Calculated properties

CaMg2Ag3 (P4/mmm) was studied in DFT (r2SCAN) (remark: metallic, and in good metals electrons carry most of the heat), where its bulk over shear modulus equals 2.60, its longitudinal sound speed equals 3.92 km/s, its transverse sound speed equals 1.98 km/s, its mean sound speed equals 2.22 km/s, its Debye temperature equals 242 K and its minimum lattice thermal conductivity equals 0.59 W/(m K).

Ga12Nd2Pd (P4/nbm) was studied in DFT (r2SCAN) (remark: metallic, and in good metals electrons carry most of the heat), where its bulk over shear modulus equals 1.73, its longitudinal sound speed equals 4.44 km/s, its transverse sound speed equals 2.54 km/s, its mean sound speed equals 2.82 km/s, its Debye temperature equals 315 K and its minimum lattice thermal conductivity equals 0.74 W/(m K).

MnC12N4H8Se2Cl2 (P-1) was studied in r2SCAN+rVV10, where its bulk over shear modulus equals 2.16, its longitudinal sound speed equals 3.47 km/s, its transverse sound speed equals 1.86 km/s, its mean sound speed equals 2.08 km/s, its Debye temperature equals 269 K and its minimum lattice thermal conductivity equals 0.76 W/(m K).

Within r2SCAN+rVV10, NH4C2HO4 (P21/c) is found to have a bulk over shear modulus of 2.83, a longitudinal sound speed of 4.61 km/s, a transverse sound speed of 2.26 km/s, a mean sound speed of 2.54 km/s, a Debye temperature of 368 K and a minimum lattice thermal conductivity of 1.2 W/(m K).

Cl5Fr2NbS (I4mm) was studied in r2SCAN+rVV10, where its bulk over shear modulus equals 2.12, its longitudinal sound speed equals 2.36 km/s, its transverse sound speed equals 1.27 km/s, its mean sound speed equals 1.42 km/s, its Debye temperature equals 134 K and its minimum lattice thermal conductivity equals 0.28 W/(m K).

Cr3Pt12Ta (P4/mmm) was studied in DFT (r2SCAN) (remark: metallic, and in good metals electrons carry most of the heat), where its bulk over shear modulus equals 2.55, its longitudinal sound speed equals 4.50 km/s, its transverse sound speed equals 2.28 km/s, its mean sound speed equals 2.56 km/s, its Debye temperature equals 309 K and its minimum lattice thermal conductivity equals 0.83 W/(m K).

SrNi2Cu (R3m) was studied in DFT (r2SCAN) (remark: metallic, and in good metals electrons carry most of the heat), where its bulk over shear modulus equals 2.24, its longitudinal sound speed equals 4.46 km/s, its transverse sound speed equals 2.36 km/s, its mean sound speed equals 2.64 km/s, its Debye temperature equals 297 K and its minimum lattice thermal conductivity equals 0.73 W/(m K).

Within DFT (r2SCAN), CuS3ScSn (P21/m) is found to have a bulk over shear modulus of 1.83, a longitudinal sound speed of 4.37 km/s, a transverse sound speed of 2.46 km/s, a mean sound speed of 2.73 km/s, a Debye temperature of 299 K and a minimum lattice thermal conductivity of 0.70 W/(m K).

Cu2O8Ru3 (C2/m) was studied in DFT (r2SCAN), where its bulk over shear modulus equals 2.51, its longitudinal sound speed equals 5.99 km/s, its transverse sound speed equals 3.06 km/s, its mean sound speed equals 3.42 km/s, its Debye temperature equals 461 K and its minimum lattice thermal conductivity equals 1.4 W/(m K).

C3H16N6O2S3 (C2/c) was studied in r2SCAN+rVV10, where its bulk over shear modulus equals 2.32, its longitudinal sound speed equals 4.24 km/s, its transverse sound speed equals 2.22 km/s, its mean sound speed equals 2.48 km/s, its Debye temperature equals 350 K and its minimum lattice thermal conductivity equals 1.1 W/(m K).

Within DFT (r2SCAN), Mg15In4Al (P4/mmm) (remark: metallic, and in good metals electrons carry most of the heat) is found to have a bulk over shear modulus of 1.90, a longitudinal sound speed of 4.90 km/s, a transverse sound speed of 2.72 km/s, a mean sound speed of 3.03 km/s, a Debye temperature of 322 K and a minimum lattice thermal conductivity of 0.73 W/(m K).

Ga4NiSm (Cmcm) was studied in DFT (r2SCAN) (remark: metallic, and in good metals electrons carry most of the heat), where its bulk over shear modulus equals 1.79, its longitudinal sound speed equals 4.59 km/s, its transverse sound speed equals 2.60 km/s, its mean sound speed equals 2.89 km/s, its Debye temperature equals 333 K and its minimum lattice thermal conductivity equals 0.82 W/(m K).